DFT results

DFT (r2SCAN) predicts that AlB2P3 in P3m1 (-0.75% uniaxial strain along [0001]) has a calculated energy gap of 0.57 eV.

DFT (r2SCAN) gives In6NP4As in R3 (+1% biaxial strain in the (0001) plane) a cell length a of 7.137 Å, a lattice parameter c of 19.93 Å, a theoretical density of 5.109 g/cc, a mean distance to the closest neighbouring atom of 2.412 Å, a smallest first-neighbour distance of phosphorus of 2.523 Å and a d_max from P to its first coordination shell of 2.589 Å.

GFN1-xTB (tight binding) gives Ge7C in Amm2 (remark: without LO-TO splitting) a highest Γ-point phonon frequency of 378 1/cm.

MACE-MPA-0 (machine-learned potential) predicts that AlCa3 in P-6m2 (remark: without LO-TO splitting) has a highest Γ-point phonon frequency of 234 1/cm.

DFT-PBEsol predicts that Ga3Pd2 in P-3m1 has an electronic DOS in a window of about ±0.2 eV centered on the Fermi energy of 0.279 states/eV per atom, a VRH shear modulus G of 42.33 GPa, a modulus of elasticity (Hill average) of 113.8 GPa, an elastic constant C11 of 172.0 GPa, an elastic constant C12 of 86.75 GPa and an elastic constant C13 of 91.92 GPa.

DFT-PBEsol gives BaAs2N in C2/m a lowest zone-center optical phonon frequency (negative if imaginary) of 64.06 1/cm.

DFT (LDA) predicts that RhSrGe2Si in I4mm has a formation enthalpy of -0.65 eV atom⁻¹.

r2SCAN+SOC gives In3AuBa2 in Cm an electronic DOS in a window of about ±0.2 eV centered on the Fermi energy of 0.642 states/eV per atom.

DFT (LDA) predicts that MgTiRhGa in F-43m has an elastic constant C44 of 108.6 GPa and a Poisson's ratio (Voigt–Reuss–Hill average) of 0.338.

DFT (r2SCAN) gives AlB3P2Sb2 in Cmm2 a bulk modulus B0 of 105 GPa.

HISS gives Cd2MgSe3 in Cmc2_1 (+2% biaxial strain in the (001) plane) a calculated energy gap of 2.54 eV.

DFT-PBEsol gives CdHg4Se3Te2 in Imm2 (+1.6% biaxial strain in the (001) plane) an E_strain of 1.786 meV per atom and a half-trace of the in-plane stress tensor (compression negative) of 0.585 GPa.

DFT (r2SCAN) predicts that Ru2TaZr in P4/mmm (remark: without LO-TO splitting) has a highest Γ-point phonon frequency of 214 1/cm.

hybrid DFT (HSE06) predicts that CuPt-ordered AlGaAs2 in R3m (at 1 GPa) has a calculated energy gap of 1.83 eV.

DFT-PBEsol predicts that Ni5Mn in P-6m2 has a formation enthalpy of 0.03 eV atom⁻¹.

HSEsol predicts that BiAl2SbTe4 in P2/m (at 3 GPa) has a lowest zone-center optical phonon frequency (negative if imaginary) of -40.17 1/cm.